Computed values

Hf2Ac2O5S2 (space group I4/mmm), temperature: 300 by DFT-r2SCAN -> largest eigenvalue of κ_lat (r2SCAN, phonon BTE, T = 300 K) 12.24 W/(m K), isotopically pure average lattice thermal conductivity at room temperature (r2SCAN, BTE) 10.08 W/(m K), relative weight of four-phonon processes in the scattering of heat-conducting phonons at room temperature (r2SCAN Boltzmann transport) 5.5 %, r2SCAN BTE mean free path Λ50 at 50% thermal conductivity accumulation at room temperature 78.5 nm, κph,a (300 K, r2SCAN BTE) 12.24 W/(m K), lattice contribution to the thermal conductivity along b at room temperature (Boltzmann transport, r2SCAN meta-GGA) 12.24 W/(m K)
ordered In0.25Al0.75Sb (space group P-43m), temperature: 300 by r2SCAN+rVV10 -> largest eigenvalue of κ_lat (r2SCAN, phonon BTE, T = 300 K) 20.92 W/(m K), isotopically pure average lattice thermal conductivity at room temperature (r2SCAN, BTE) 21.18 W/(m K), relative weight of four-phonon processes in the scattering of heat-conducting phonons at room temperature (r2SCAN Boltzmann transport) 15.9 %, r2SCAN BTE mean free path Λ50 at 50% thermal conductivity accumulation at room temperature 293.0 nm, κph,a (300 K, r2SCAN BTE) 20.92 W/(m K), lattice contribution to the thermal conductivity along b at room temperature (Boltzmann transport, r2SCAN meta-GGA) 20.92 W/(m K)
GeSbSe (space group C2/m) by r2SCAN+rVV10 -> largest eigenvalue of κ_lat (r2SCAN, phonon BTE, T = 300 K) 5.80 W/(m K)
AuCuAs2Te2 (space group Cc), temperature: 300 by r2SCAN+rVV10 -> largest eigenvalue of κ_lat (r2SCAN, phonon BTE, T = 300 K) 2.55 W/(m K), isotopically pure average lattice thermal conductivity at room temperature (r2SCAN, BTE) 1.92 W/(m K), relative weight of four-phonon processes in the scattering of heat-conducting phonons at room temperature (r2SCAN Boltzmann transport) 11.8 %, r2SCAN BTE mean free path Λ50 at 50% thermal conductivity accumulation at room temperature 41.7 nm, κph,a (300 K, r2SCAN BTE) 2.54 W/(m K), lattice contribution to the thermal conductivity along b at room temperature (Boltzmann transport, r2SCAN meta-GGA) 1.08 W/(m K)
ordered Mg0.5Zn0.5SiN2 (space group P21), temperature: 300, grain: 20 by DFT-r2SCAN -> largest eigenvalue of κ_lat (r2SCAN, phonon BTE, T = 300 K) 40.21 W/(m K), isotopically pure average lattice thermal conductivity at room temperature (r2SCAN, BTE) 39.36 W/(m K), relative weight of four-phonon processes in the scattering of heat-conducting phonons at room temperature (r2SCAN Boltzmann transport) 2.5 %, r2SCAN BTE mean free path Λ50 at 50% thermal conductivity accumulation at room temperature 424.5 nm, κph,a (300 K, r2SCAN BTE) 38.00 W/(m K), lattice contribution to the thermal conductivity along b at room temperature (Boltzmann transport, r2SCAN meta-GGA) 40.21 W/(m K)
bismuth rhodium oxide (BiRhO3) (space group R3c), temperature: 300 by DFT-r2SCAN -> largest eigenvalue of κ_lat (r2SCAN, phonon BTE, T = 300 K) 10.32 W/(m K), isotopically pure average lattice thermal conductivity at room temperature (r2SCAN, BTE) 9.91 W/(m K), relative weight of four-phonon processes in the scattering of heat-conducting phonons at room temperature (r2SCAN Boltzmann transport) 4.7 %, r2SCAN BTE mean free path Λ50 at 50% thermal conductivity accumulation at room temperature 89.0 nm, κph,a (300 K, r2SCAN BTE) 9.69 W/(m K), lattice contribution to the thermal conductivity along b at room temperature (Boltzmann transport, r2SCAN meta-GGA) 9.69 W/(m K)
ZnGa2SnN4 (space group Pc), temperature: 300 by DFT-r2SCAN -> largest eigenvalue of κ_lat (r2SCAN, phonon BTE, T = 300 K) 66.73 W/(m K), isotopically pure average lattice thermal conductivity at room temperature (r2SCAN, BTE) 68.59 W/(m K), relative weight of four-phonon processes in the scattering of heat-conducting phonons at room temperature (r2SCAN Boltzmann transport) 3.7 %, r2SCAN BTE mean free path Λ50 at 50% thermal conductivity accumulation at room temperature 488.7 nm, κph,a (300 K, r2SCAN BTE) 60.56 W/(m K), lattice contribution to the thermal conductivity along b at room temperature (Boltzmann transport, r2SCAN meta-GGA) 60.68 W/(m K)
Be4B6O12S (space group R3c) by DFT-r2SCAN -> largest eigenvalue of κ_lat (r2SCAN, phonon BTE, T = 300 K) 5.22 W/(m K)